According to PBEsol, quasi-harmonic to first order, L12 LuAl3 has an average linear thermal expansion coefficient at room temperature (PBEsol) of 13.7 ppm/°C, a mean linear CTE (300–1000 K, PBEsol) of 14.7 ppm/°C and an average Grüneisen parameter at room temperature (PBEsol) of 1.63.
At the PBEsol, quasi-harmonic to first order level, ordered Ga0.25Al0.75 (Pm-3m) shows an average linear thermal expansion coefficient at room temperature (PBEsol) of 24.6 ppm/°C and an average Grüneisen parameter at room temperature (PBEsol) of 2.20.
At the PBEsol, quasi-harmonic to first order level, Heusler ScPd2Al shows an average linear thermal expansion coefficient at room temperature (PBEsol) of 13.7 ppm/°C, a mean linear CTE (300–1000 K, PBEsol) of 14.3 ppm/°C and an average Grüneisen parameter at room temperature (PBEsol) of 2.32.
According to PBEsol, quasi-harmonic to first order, AsTe (Fm-3m) has an average linear thermal expansion coefficient at room temperature (PBEsol) of 19.5 ppm/°C, an average Grüneisen parameter at room temperature (PBEsol) of 2.50 and a PBEsol thermal pressure coefficient at room temperature of 4.10 MPa/K.